First-principles data

Within r2SCAN+DMFT at 600 K with no U on the anions, paramagnetic, from the conductivity under 0.5 eV, Ti3TaO8 (#115) (double counting: following, bands: r2scan, kelvin: 600, wavelength: 633) is found to have an effective plasma frequency ω_p from the DMFT optical spectral weight below 0.5 eV of 2.22 eV.